Computed values

Crystal	Case	Functional	Remark	Result
bare Mo(110)	band of the symmetric C-H stretch of CH3 bonded to Si (one mode per cell) at the reacting site before the step F* + SiMe3* → SiMe3F (earlier: SiMe3F dissociates at its bond to F), 1.1 nm² cell	GGA-PBEsol	not checked against measurements	infrared intensity (per cell, field normal to the surface) 6.4 km/mol
Si–O bond cleavage in SiH(OSiH3)2–OSiH3 (HSQ cluster model) by HF2⁻ in aqueous solution	3 further explicit waters, etchant at 1 mol/L, associative path	r2SCAN-D4/SMD//B3LYP-D4	this method missed its lab check	Gibbs energy of the reactant complex relative to the separated reactants (25 °C) 34.6 kJ/mol; Gibbs energy of the first intermediate relative to the separated reactants (adduct, 25 °C) 33.7 kJ/mol; Gibbs energy of the second transition state relative to the separated reactants (2 H transfers, 25 °C) 42.3 kJ/mol; Gibbs energy of the second intermediate relative to the separated reactants (adduct, 25 °C) 34.3 kJ/mol; Gibbs energy of the third intermediate relative to the separated reactants (adduct, 25 °C) 39.9 kJ/mol; Gibbs energy of the third transition state relative to the separated reactants (Si-O breaks, 25 °C) 45.2 kJ/mol
cubic GaAs	complex formed by a S atom occupying an As lattice site and a H interstitial, charge +1, spin 1/2, about C3v symmetry, nucleus: Ga with 1 H at 1.76 Å and 3 As at 2.42 Å, 3.36 Å from the atom with the most spin	DD-PBE0 on HSE06 geometries	this charge is never the stable one	net spin on the atom (in its Voronoi cell) 0.148 electrons
bare Cu2O(111)	B atom (in B2H6; bonded to 3 H, and to O of the surface) of reacted B2H6 (rearranged), coverage 0.81 per nm²	r2SCAN ΔSCF on r2SCAN+rVV10 geometries	its lab check passed, but had no case like this; another termination may be more stable; the surface is metastable, as it has a lower form; includes a rearrangement of the slab; other products may be lower; less sure, as electrons probably drifted into a level that the hole pulls down	core-level B 1s binding energy (from the vacuum level of the adsorbate-free surface, calibrated to one measured line) 195.07 eV
amorphous InGaZnO_x (In/Ga/Zn molar ratio 2/1/3)	O atom (neighbours Zn at 1.92 Å (which has 4 O), Zn at 2.02 Å (4 O), In at 2.16 Å (5 O), Zn at 2.16 Å (4 O); 2.25 Å from the defect) at an O vacancy (charge 0; the missing O was bonded to 3 In and 1 Zn; nearest metals In at 1.9 Å, Zn at 2.3 Å, In at 2.4 Å, In at 2.5 Å and Zn at 2.8 Å), 1 eV broadening, energy scale calibrated to ZnO's measured peak	r2SCAN with half a core hole	not checked against measurements; a learned potential made the glass; it may ionize in a larger cell	peak cross-section of the O K-edge absorption (1st of 4 peaks) 0.82 Mb; peak cross-section of the O K-edge absorption (2nd of 4 peaks) 0.83 Mb; peak cross-section of the O K-edge absorption (3rd of 4 peaks) 1.06 Mb; peak cross-section of the O K-edge absorption (4th of 4 peaks) 1.04 Mb
clean m-ZrO2(-111)	reaction TiCl4 → TiCl3* + Cl* (dissociative adsorption), 1.33 nm² cell	r2SCAN+rVV10	this method missed its lab check on barriers	activation barrier (from the adsorbed state) 0.34 eV; transition-state energy (relative to the separated reactants) -2.71 eV; reverse barrier 0.30 eV
fluorinated monoclinic ZrO2(-111), with 18.0 F per nm²	reaction Zr(NMe2)2* + F* + HNMe2(g) → Zr(NMe2)3* + HF(g) at a top Zr atom (originally bonded to 6 F; already out on the surface, 6.4 Å from its lattice site), in a rebuilt form of the surface, 1.33 nm² cell	rev-vdW-DF2//r2SCAN+rVV10	not checked against measurements; includes a rearrangement of the surface; the last uptake includes an O atom's return to its site; the surface has many rebuilt forms, and lower ones may exist; the surface is metastable, as it has a lower form	reaction energy of the ligand's uptake 1.28 eV
non-crystalline SnO2	one Ne atom, at one cell's lowest site, centred 2.7 Å from the nearest atom of the undisturbed glass, closest contact Ne to O 2.73 Å	r2SCAN on r2SCAN+rVV10 geometries	not checked against measurements; a learned potential made the glass	solution energy (from the free gas, negative if bound) 0.00 eV
gas-phase formation of HfH2I2 and HI from HfHI3 and H2 by protonolysis	-	collision-limit rate theory on CCSD(T)//ωB97X-D3(BJ)	the same calculation in ωB97M-V missed its lab check on rates; no saddle was found, and the real rate may be far lower	log10 of an upper bound on the rate constant in cm³ molecule⁻¹ s⁻¹ (100 °C, high-pressure limit) -34.7; log10 of an upper bound on the rate constant in cm³ molecule⁻¹ s⁻¹ (200 °C, high-pressure limit) -28.8; log10 of an upper bound on the rate constant in cm³ molecule⁻¹ s⁻¹ (300 °C, high-pressure limit) -25.0; log10 of an upper bound on the rate constant in cm³ molecule⁻¹ s⁻¹ (400 °C, high-pressure limit) -22.4
adsorbed SiH3SiH2 on Ir(111) with preadsorbed Cl at 7.8 atoms/nm²	1.03 nm² cell	optB88-vdW//rev-vdW-DF2	the same calculation in rev-vdW-DF2 missed its lab check on clean surfaces; a bond is so stretched that an adsorbate may be little more than its pieces; the search may have missed a lower arrangement of the layer	formation energy (against SiH4(g) and H2(g)) -1.97 eV
clean (110) surface of InP	surface In atom (bonded to 3 P, and to N of the adsorbate; 0.3 Å below the adsorbate-free surface's top heavy atom) beside intact adsorbed SiMe3(NMe2), coverage 0.68 per nm²	r2SCAN on r2SCAN+rVV10 geometries	-	Bader charge of In (ground state) 0.99 e; Bader charge of In (with the core hole, counting its charge) 1.15 e
CHCCCH adsorbed on the Rh(100) surface	-	detailed balance with unit sticking on rev-vdW-DF2	this method missed its lab check on binding energies	log10 of the desorption rate constant in s⁻¹ (200 °C) -35.3; log10 of the desorption rate constant in s⁻¹ (300 °C) -26.0; log10 of the desorption rate constant in s⁻¹ (400 °C) -19.5